DFT results

We ran SevenNet-l3i5 (machine-learned potential) on monoclinic Ga2GeSiO7 (Cm, No. 8) and found that its formation energy is -1.99 eV per atom.
When a Bi-for-Ti substitution (Bi_Ti) in cubic strontium titanium trioxide (1/8 substitution) is calculated with r2SCAN, the lattice constant a is 3.969 Å, the mean distance from the doped site to its 6 nearest neighbours is 2.108 Å and the change in volume per atom is 4.331 %.
When neutral Se on the W site (Se_W) (site 2 of 3) in trigonal W3MoSSe7 (P3m1, No. 156) (36 atoms/cell) is calculated with LDA, the theoretical gap between filled and empty levels is 0.000 eV.
We ran MS2 on rock salt hafnium(IV) carbide (Fm-3m, No. 225) and found that its volume is 12.3 Å³ per atom.
When TiSnSe4 (P2/m) is calculated with LDA (remark: doubtful: it includes the strain energy of another functional's geometry), the formation energy is -0.67 eV per atom.
We ran r2SCAN+D3(BJ) on monoclinic MgCdZnO3(010) surface (Cm, No. 8) (t_film = 10.0 Å) and found that its electron affinity is 4.18 eV.
We ran PBE on orthorhombic Nb2VSn (Ama2, No. 40) and found that its volume is 17.7 Å³ per atom.
When orthorhombic Pd4Ni2Sn3 (Amm2, No. 38) is calculated with optB88-vdW, the density of states within about 0.4 eV of the Fermi level is 0.381 states/eV per atom.
We ran PBEsol on trigonal Fe2Mn(0001) surface (P-3m1, No. 164) (t_film = 6.0 Å) (remark: not the ground state; doubtful) and found that its magnetic moment is 0.57 μB per atom.
When orthorhombic Cd5ZnP2BiAs (Amm2, No. 38) is calculated with PBEsol (remark: doubtful: the cell and its end members may not have kept one structure), the energy of mixing from Cd5ZnP2As2 and Cd5ZnP2Bi2 in the Cmmm structure is -10.13 meV/atom.
We ran PBE on the (11-20) surface of alpha-GeTe (R3m) (6.3 Å film) and found that its mean distance to the nearest neighbour is 2.692 Å, its distance between the film's outermost nuclei is 4.082 Å and its shortest distance between two atoms is 2.573 Å.
We ran PET-MAD-S 1.6 (machine-learned potential) on rhombohedral LiGeSi(11-20) surface (R3m, No. 160) (t_film = 9.7 Å) and found that its surface energy is 1.08 J/m².